We ran r2SCAN meta-GGA on Pb2V2O5(SeO3)2 [No. 2] and found that its energy offset between the first and second valence bands is 0.01 eV.
We ran r2SCAN+rVV10 on cubic sodium antimonide and found that its energy offset between the first and second valence bands is 0.00 eV.
We ran r2SCAN+rVV10 on RbTb2Ag3Te5 [No. 63] and found that its energy offset between the first and second valence bands is 0.11 eV.
We ran r2SCAN+rVV10 on C22H18N2O4 [No. 2] and found that its energy offset between the first and second valence bands is 0.05 eV.
When R-niobium(V) oxide is calculated with r2SCAN meta-GGA, the energy offset between the first and second valence bands is 0.06 eV.
We ran r2SCAN+rVV10 on Rb2GeBr5Cl [No. 107] and found that its energy offset between the first and second valence bands is 0.04 eV.
When Y2HfSe5 [Pnma] is calculated with r2SCAN meta-GGA, the energy offset between the first and second valence bands is 0.10 eV.
When Rb2KAg3As2 [No. 166] is calculated with r2SCAN+rVV10, the energy offset between the first and second valence bands is 0.00 eV.
When CaAtF [P4/nmm] is calculated with r2SCAN+rVV10, the energy offset between the first and second valence bands is 0.00 eV.
We ran r2SCAN meta-GGA on LiBePO4 [I-4] and found that its energy offset between the first and second valence bands is 0.00 eV.
We ran r2SCAN+rVV10 on HgZnTe2 [No. 26] and found that its energy offset between the first and second valence bands is 0.02 eV.
When C8H5BrO3 [P21/c] is calculated with r2SCAN+rVV10, the energy offset between the first and second valence bands is 0.00 eV.
We ran r2SCAN meta-GGA on NaB15 [No. 24] and found that its energy offset between the first and second valence bands is 0.33 eV.
When NaLiTlF5 [No. 15] is calculated with r2SCAN meta-GGA, the energy offset between the first and second valence bands is 0.00 eV.
When Na2SnGeCl6 [No. 146] is calculated with r2SCAN+rVV10, the energy offset between the first and second valence bands is 0.64 eV.
We ran r2SCAN meta-GGA on Na8P2S [C2/m] and found that its energy offset between the first and second valence bands is 0.11 eV.
When Pb3Te2S [No. 71] is calculated with r2SCAN+rVV10, the energy offset between the first and second valence bands is 0.35 eV.
When Li2TlPS4 [No. 121] is calculated with r2SCAN meta-GGA, the energy offset between the first and second valence bands is 0.65 eV.
When C48H20Cl4 [No. 2] is calculated with r2SCAN+rVV10, the energy offset between the first and second valence bands is 0.01 eV.
We ran r2SCAN+rVV10 on K4MgBr6 [No. 167] and found that its energy offset between the first and second valence bands is 0.00 eV.
We ran r2SCAN meta-GGA on Ba3Lu2O6 [No. 139] and found that its energy offset between the first and second valence bands is 0.00 eV.
When HgCdSe2 [No. 115] is calculated with r2SCAN+rVV10, the energy offset between the first and second valence bands is 0.00 eV.
When AgInSnS4 [No. 74] is calculated with r2SCAN meta-GGA, the energy offset between the first and second valence bands is 0.06 eV.
When Al8O5(BO4)(BO3)3 [No. 12] is calculated with r2SCAN meta-GGA, the energy offset between the first and second valence bands is 0.28 eV.